We ran PBEsol on La2NSeF [C2/m] and found that its θ_D from elastic constants is 268.0 K.
We ran r²SCAN on the (11-20) surface of TlNiGaF6 [P312] (5.2 Å film) and found that its maximum site-projected spin moment is 1.711 μB.
When a (010)-cut slab of FeCo2B (about 10 Å thick) is calculated with PBEsol, the lattice constant a is 4.351 angstrom, the unit-cell parameter b is 5.178 angstrom, the average distance from each atom to its closest neighbor is 2.010 angstrom and the thickness between the outermost atoms is 8.798 angstrom.
When the (10-10) surface of Ti2Mn3Si [P6_3/mmc] (8.2 Å film) is calculated with PBEsol, the γ_surf is 3.04 J/m².
We ran LDA on the (10-10) surface of Zr6GeBi2 [P-62m] (6.6 Å film) (remark: doubtful: it includes the strain energy of another functional's geometry) and found that its γ_surf is 1.48 J/m².
We ran MACE-MPA-0 (machine-learned potential) on carbon replacing nitrogen in ScHfN2 [P6_3/mmc] (1 in 16) and found that its energy of substitution is 2.17 eV.
We ran r2SCAN+D3(BJ)-ATM on a neutral O interstitial in Ca2YCu2 [P4/mbm] (30-atom cell) and found that its N(E) within ~0.4 eV of E_F is 0.639 states/eV per atom.
We ran optB88-vdW on the (100) surface of ZrAg5 [C2/m] (13.1 Å film) and found that its work function φ is 4.39 eV.
We ran HSE12s on the (10-11) surface of Ta2Mo5 [R-3m] (11.4 Å film) and found that its work function φ is 3.86 eV.
When neutral antisite sulfur on the selenium sublattice in CdZn5S5Se [R3] (48-atom cell) is calculated with r2SCAN+D4, the calculated largest eigenvalue gap in the neighborhood of the Fermi level is 2.409 eV and the calculated HOMO-LUMO gap is 2.409 eV.
We ran mBEEF on Zr4TeSe3 [Pmm2] and found that its V/N is 20.7 Å³/atom.
When Sc3Ir2Ni [P4/mmm] is calculated with HSE06 (remark: doubtful: it includes the strain energy of another functional's geometry), the enthalpy of formation is -1.01 eV atom⁻¹.
When the (10-10) surface of MgAl2B6 [P6/mmm] (4.5 Å film) is calculated with MS-B86bl, the N(E) within ~0.2 eV of E_F is 0.330 states/eV per atom.
We ran r²SCAN on Pd6In5Sn3 [Cm] and found that its V/N is 21.1 Å³/atom.
We ran r2SCAN+rVV10 on the (311) surface of L12 Fe3Ga [Pm-3m] (5.4 Å film) and found that its net magnetization is 2.00 μB per atom.
When antimony replacing titanium (3-fold site) in α-titanium aluminum carbide 312 (1 in 24) is calculated with optPBE-vdW, the N(E) within ~0.4 eV of E_F is 0.348 states/eV per atom.
We ran r²SCAN on the (11-20) surface of CoNi2InSb [P-6m2] (8.2 Å film) and found that its γ_surf is 1.08 J/m².
We ran r2SCAN+rVV10 on TaWSSe3 [P-6m2] and found that its lattice constant a is 3.345 angstrom and its lattice parameter c is 25.73 angstrom.
We ran r2SCAN+rVV10 on a 2D sheet of Ge2Te3 [P-31m] (4 layers) and found that its average distance from each atom to its closest neighbor is 2.613 angstrom, its thickness between the outermost atoms is 25.03 angstrom and its average layer spacing d_avg is 7.082 angstrom.
We ran BEEF-vdW on Pd3Au4AgSn8 [P-3m1] and found that its N(E) within ~0.4 eV of E_F is 0.375 states/eV per atom.
When arsenic replacing tin in orthorhombic tin monosulfide [Pnma] (1 in 16) is calculated with PBEsol (remark: doubtful: it relaxed to a cell whose proportions differ from the given one's by over 8%), the energy of substitution is 1.47 eV.
When lithium replacing aluminum (site 1 of 2) in D022 titanium trialuminide [I4/mmm] (1 in 27) is calculated with r²SCAN, the energy of substitution is 1.24 eV.
We ran N12-SX on a 2D sheet of Hf3ZrS8 [R-3m] (1 layer) and found that its electron affinity (EA) is 4.84 eV.
We ran r2SCAN+rVV10 on the (11-20) surface of Hf4GaGeC2 [P-6m2] (8.2 Å film) (remark: doubtful: it includes the strain energy of another functional's geometry) and found that its γ_surf is 2.57 J/m².
We ran rev-vdW-DF2 on a neutral S-on-Te antisite in MoWS2Te2 [P-6m2] (24-atom cell, from the pure elements) and found that its defect formation enthalpy ΔH_f is -1.48 eV.
We ran r²SCAN on neutral antisite germanium on the calcium sublattice in Ca2Pd4Ge3Si [P-4m2] (30-atom cell) and found that its N(E) within ~0.4 eV of E_F is 0.425 states/eV per atom.
We ran r²SCAN on Mg4Hf3ZrNi8 [I4/mmm] and found that its N(E) within ~0.4 eV of E_F is 0.689 states/eV per atom and its energy relative to the composition-weighted average of MgZrNi2 and MgHfNi2 in their P4/mmm forms is 0.652 meV atom⁻¹.
When a (110)-cut slab of Mn2FeGe (about 8 Å thick) is calculated with PBEsol (remark: doubtful), the net magnetization is 0.82 μB per atom.
We ran HISS on the (100) surface of Cs2MoOBr5 [I4mm] (11.2 Å film) and found that its net magnetization is 0.11 μB per atom.
We ran vdW-DF3-opt1 on Zr4Ru7Ge6 [Im-3m] and found that its N(E) within ~0.4 eV of E_F is 0.597 states/eV per atom.
When the (001) surface of Pd2Ge3 [Pnma] (9.5 Å film) is calculated with PBEsol, the N(E) within ~0.2 eV of E_F is 0.375 states/eV per atom.
We ran r²SCAN on the (100) surface of NaAlI4 (sodium tetraiodoaluminate) [I-4] (14.3 Å film) and found that its γ_surf is 0.03 J/m².